{"compound": "clean (110) facet of Mo", "system": "reaction C5H13O2Si* + H2O → C5H14O2Si + OH* at a full inhibitor layer of trimethoxy(propyl)silane (bound by Si(nPr)(OMe)3 → SiC5H13O2* + CH2O* + ½ H2; 2.0 per nm²), 1.54 nm² supercell, gas pressure 10 Pa", "method": "transition-state theory on r2SCAN+rVV10", "remark": "this method missed its lab check on layers' densities and losses; the saddle may be that of another motion", "Arrhenius activation energy Ea with the adsorbed state as initial state, T = 250 °C [eV]": 0.47, "log10 A (s⁻¹), reaction from the adsorbed state, 250 °C": 13.4, "log10 of the forward rate constant from the adsorbed state (s⁻¹) at 250 °C": 8.9, "decadic logarithm of the reaction probability per incident molecule at 250 °C": -2.7}
{"compound": "amorphous InGaZnO4", "system": "O atom (bonded to 3 In and 1 Ga; 2.88 Å from the defect) at an O vacancy (charge +2; the missing O was bonded to 3 In and 1 Ga; nearest metals Ga at 2.2 Å, In at 2.2 Å, In at 2.3 Å, In at 2.6 Å and Ga at 3.4 Å)", "method": "HSE06 on r2SCAN geometries", "remark": "such values missed their lab check; a learned potential made the glass", "oxygen-17 quadrupolar coupling C_Q [MHz]": 3.07}
{"compound": "wurtzite GaN", "space_group": "P63mc", "system": "Be on Ga's site, net spin 1 μB at charge 0 and 0 μB at charge -1", "method": "HSE06 + one-dimensional multiphonon theory", "remark": "this level is far from its measurements; from an extrapolated curve; other routes probably dominate; such values missed their lab check badly, and real capture can be far faster", "direct multiphonon hole capture cross-section at 300 K, charge state -1 [cm²]": 1e-17, "direct multiphonon hole capture cross-section at 150 K, charge state -1 [cm²]": 7.5e-18, "direct multiphonon hole capture cross-section at 450 K, charge state -1 [cm²]": 1.3e-17, "hole capture coefficient Cp at 300 K by direct multiphonon capture, initial charge state -1 [cm³/s]": 1e-10, "local Arrhenius activation energy of the cross-section for capturing a hole at charge -1, near 300 K [eV]": 0.02}
{"compound": "the reaction SiH2OCH3* → CH3O* + SiH2* on Si-terminated NbSi2(10-12)", "method": "harmonic transition-state theory on optB88-vdW//rev-vdW-DF2", "remark": "the same calculation in rev-vdW-DF2 missed its lab check on barriers", "log10 of the reverse reaction rate per site in s⁻¹ at unit coverages and 300 °C": 9.0}
{"compound": "SiO2", "space_group": "P3121", "system": "α-quartz structure, in tension along [2-1-10], other stresses relaxed", "method": "RPBE", "true tensile stress at 6.2% strain [GPa]": 7.49, "true tensile stress at 7.5% strain [GPa]": 9.24, "true tensile stress at 10% strain [GPa]": 12.8, "true tensile stress at 12.5% strain [GPa]": 16.4, "true tensile stress at 15% strain [GPa]": 20.0, "true tensile stress at 17.5% strain [GPa]": 23.8}
{"compound": "Mo_6 adsorbed on pristine rutile TiO2(110)", "system": "without surface reaction", "method": "HSE06+D3(BJ)//r2SCAN+rVV10", "remark": "the same calculation in r2SCAN+rVV10 missed its lab check; the program warned about an electronic state; depends on the slab's thickness", "energy of the heaped or upright form less the flat-lying form [eV]": -1.03}
{"compound": "F interstitial located at the Sigma 5 (310)[001] symmetric tilt boundary in L12-ordered Al3Sc", "system": "most favorable interstitial site, 1 solute per 1.06 nm² of boundary", "method": "r²SCAN", "remark": "not checked against measurements", "solute segregation energy from a bulk interstitial position in Al3Sc (negative for binding) [eV]": -1.47}
{"compound": "L12 Rh3Zr", "system": "(001) single crystal, transport along [100], fully diffuse surface scattering (p = 0)", "method": "r2SCAN + a Boltzmann size-effect model", "remark": "not checked against measurements; its bulk resistivity comes from a calculation that missed its lab check", "line resistivity at 295 K (5 nm CD, aspect ratio 1) [uOhm cm]": 23.3, "line resistivity at 295 K (10 nm CD, aspect ratio 1) [uOhm cm]": 17.7, "line resistivity at 295 K (20 nm CD, aspect ratio 1) [uOhm cm]": 14.7}
{"compound": "N2 adsorbed on hydroxylated hexagonal La2O3(0001) with 10.0 OH per nm²", "system": "molecular adsorption, coverage 0.83 nm⁻²", "method": "r2SCAN+rVV10", "remark": "one of several forms of this termination; the surface is metastable, as it has a lower form", "adsorbate charge state from Bader charge analysis (net charge, electron gain negative) [e]": -0.03, "adsorption-induced change in vacuum level, ΔE_vac [eV]": 0.01}
{"compound": "a free-standing (111) film of 5 cation layers cut from cubic P-43m HfO2", "system": "with 1 HF taken up on each face per 44 Å² cell", "method": "r2SCAN on r2SCAN+rVV10 geometries", "remark": "not checked against measurements; the film left that phase as it relaxed, and what it became depends on the search", "surface excess energy per unit area relative to the parent crystal and gaseous HF at 0 K, averaged over both sides [J/m2]": 0.329, "total energy referenced to the bulk monoclinic (P21/c) crystal and isolated HF molecules at T = 0 K [meV per cation]": 267.7}
{"compound": "amorphous In-Ga-Zn oxide (In:Ga:Zn = 2:1:1)", "system": "O atom (bonded to 3 In and 1 Zn; 2.73 Å from the defect) at interstitial H (charge -1; as H on metal; nearest metals In at 1.7 Å, Zn at 2.3 Å, Ga at 3.0 Å, In at 3.4 Å and In at 3.4 Å)", "method": "LAK on r2SCAN geometries", "remark": "such values missed their lab check; a learned potential made the glass; usually not the lowest form at this charge", "oxygen-17 quadrupolar coupling C_Q [MHz]": 3.10}
{"compound": "the reaction POF3* → PF3* + O* on Ir(111)", "method": "optB88-vdW//rev-vdW-DF2", "remark": "not checked against measurements", "ΔE_rxn (species adsorbed separately) [eV]": -0.75}
{"compound": "W2C", "space_group": "No. 162", "system": "copper diffusion by exchange with a vacancy, substitutional on the W site, paired with V_W", "method": "optB86b-vdW on r2SCAN geometries", "remark": "the same calculation in r2SCAN missed its lab check", "Ea for diffusion at constant cv [eV]": 2.59}
{"compound": "clean Cu(111) single-crystal surface", "system": "ordered monolayer of the sulfonic acid C10H5F17O3S (R-SO3H → RSO3* + ½ H2, R = 1H,1H,2H,2H-perfluorodecyl), grafting density 3.04 molecules/nm², 1 per simulation cell", "method": "r2SCAN+rVV10 on rev-vdW-DF2 geometries", "remark": "not checked against measurements", "SAM formation energy per molecule vs the unfunctionalized surface and gas-phase precursor (negative if exothermic) [eV]": -2.10, "work function of the surface without the monolayer [eV]": 4.94}
{"compound": "aqueous conversion of [In(C6H5N3)(H2O)5]³⁺ (octahedral, singlet, ligand bound by 1 ring N, protonated at ring N) to [In(C6H5N3)(H2O)7]³⁺ (square antiprismatic, singlet, ligand bound by 1 ring N, protonated at ring N)", "system": "balanced by liquid water; ligand, in any protonation state: benzotriazole", "method": "r2SCAN-D4/SMD//B3LYP-D4 with no outer waters", "remark": "not checked against measurements", "standard Gibbs free energy change at 25 °C [kJ mol⁻¹]": 27.7}
{"compound": "the gas-phase dissociative electron attachment e⁻ + SiCl3(OH) → SiCl3⁻ + OH", "method": "r2SCAN-D4//ωB97X-D3(BJ)", "remark": "not checked against measurements", "thermochemical onset at 0 K [eV]": 2.58}